Compound & Space group & Functional & VRH shear modulus G [GPa] & Hill-averaged Young's modulus [GPa] & Isotropic Poisson ratio (VRH) \\
\hline
CdGa4O7 & C2/c, #15 & DFT-PBEsol & 35.55 & 97.07 & 0.365 \\